First-principles data

trigonal LiTlS (P3m1) by HSE06 (remark: doubtful) → effective mass of electrons 0.47 mₑ
trigonal BaSrGa4O8 (P-31m) by r²SCAN+D4 → effective mass of electrons 0.36 mₑ
orthorhombic B2Se2ClF (Amm2) by rVV10 → effective mass of electrons 0.60 mₑ
HfSn2S3Se3 (P3m1) by rVV10 → effective mass of electrons 0.45 mₑ
rhombohedral Li4BaSb2 (R-3m) by PBEsol → effective mass of electrons 0.37 mₑ
orthorhombic Mg2Cd3Se2Te3 (Imm2) by r²SCAN+D4 → effective mass of electrons 0.15 mₑ
CaInSiH (P3m1) by PBEsol (remark: doubtful: the gap is so narrow that the bands may be inverted) → effective mass of electrons 0.24 mₑ
Ge2Sn2TeSSe2 (Cm) by TASK → effective mass of electrons 0.23 mₑ
rhombohedral ordered Mg0.5Cd0.5O (R3m) by PBEsol → effective mass of electrons 0.19 mₑ
rhombohedral LiAlSnPbO6 (R3) by mBJ → effective mass of electrons 0.41 mₑ
Cs2PdTe2 (Immm) by WC → effective mass of electrons 0.62 mₑ
rhombohedral Mg5SSeTe3 (R3m) by PBEsol → effective mass of electrons 0.21 mₑ
orthorhombic SrLuAuSTe2 (Cmcm) by r2SCAN (remark: doubtful) → effective mass of electrons 0.61 mₑ
RbNa2H3 (Immm) by HSE06 → effective mass of electrons 0.67 mₑ
hexagonal CaAlAsO (P63mc) by r²SCAN+D3(BJ)-ATM → effective mass of electrons 0.32 mₑ
tetragonal In2Al5As7 (I-4m2) by r2SCAN → effective mass of electrons 0.17 mₑ